Computed values

We ran r2SCAN on LaAu11Sn (C2/m) and found that its reflectivity (450 nm) is 51 %, its reflectivity (550 nm) is 63 %, its reflectivity (633 nm) is 69 % and its reflectivity (650 nm) is 70 %.
When Sc3RhIn3Ge2 (P-62m) is calculated with r2SCAN, the reflectivity (450 nm) is 53 %, the reflectivity (550 nm) is 49 %, the reflectivity (633 nm) is 48 % and the reflectivity (650 nm) is 48 %.
We ran r2SCAN on AgPdPt2O6 (Cmmm) and found that its reflectivity (450 nm) is 36 %, its reflectivity (550 nm) is 35 %, its reflectivity (633 nm) is 38 % and its reflectivity (650 nm) is 37 %.
We ran r2SCAN on NiRhSi (Pnma) and found that its reflectivity (450 nm) is 42 %, its reflectivity (550 nm) is 49 %, its reflectivity (633 nm) is 52 % and its reflectivity (650 nm) is 52 %.
When Ti5Ir6In (Cmmm) is calculated with r2SCAN, the reflectivity (450 nm) is 57 %, the reflectivity (550 nm) is 55 %, the reflectivity (633 nm) is 54 % and the reflectivity (650 nm) is 54 %.
We ran r2SCAN on GdOs2Si2 (I4/mmm) and found that its reflectivity (450 nm) is 39 %, its reflectivity (550 nm) is 38 %, its reflectivity (633 nm) is 38 % and its reflectivity (650 nm) is 39 %.
When Sc4ZrIn (Pmmm) is calculated with r2SCAN, the reflectivity (450 nm) is 47 %, the reflectivity (550 nm) is 55 %, the reflectivity (633 nm) is 57 % and the reflectivity (650 nm) is 57 %.
We ran r2SCAN on TmCuSi (P63/mmc) and found that its reflectivity (450 nm) is 33 %, its reflectivity (550 nm) is 56 %, its reflectivity (633 nm) is 64 % and its reflectivity (650 nm) is 63 %.